r2SCAN meta-GGA gives Sc4SiC2Bi (P-6m2) a Fermi-level density of states g(EF) in the presence of SOC of 0.31 per eV per atom.

r2SCAN+rVV10 predicts that MnTeS (R-3m) has a Fermi-level density of states g(EF) in the presence of SOC of 0.30 per eV per atom.

r2SCAN meta-GGA gives Au5Ag6Pd (Immm) a Fermi-level density of states g(EF) in the presence of SOC of 0.23 per eV per atom.

r2SCAN meta-GGA gives Pt11Zr9 (I4/m) a Fermi-level density of states g(EF) in the presence of SOC of 0.57 per eV per atom and an atomisation energy per atom including spin-orbit effects of 6.42 eV per atom.

r2SCAN+rVV10 predicts that Na3Sc3CrTe8 (R-3m) has a Fermi-level density of states g(EF) in the presence of SOC of 0.18 per eV per atom.

r2SCAN meta-GGA predicts that Al8HfY3 (P3m1) has a Fermi-level density of states g(EF) in the presence of SOC of 0.43 per eV per atom and an atomisation energy per atom including spin-orbit effects of 4.44 eV per atom.

r2SCAN meta-GGA gives Pa2ThK3O9 (P-3m1) a Fermi-level density of states g(EF) in the presence of SOC of 0.22 per eV per atom.

r2SCAN meta-GGA predicts that La2PtCu4Ge3 (P-4m2) has a Fermi-level density of states g(EF) in the presence of SOC of 0.41 per eV per atom.